Calculated properties

crystal, case, theory, remark, nearest-neighbor Ni–N distance (4 N atoms) [angstrom], stretching force constant between nickel and each of its 4 nearest nitrogen atoms [eV/Å²]
cubic BN, "nickel incorporated on the boron sublattice (Ni_{B}), charge state 0, 3 unpaired spins", HSE06, "its small supercell probably lowers the symmetry; from a small supercell, whose images affect the defect strongly", 1.77, 20.9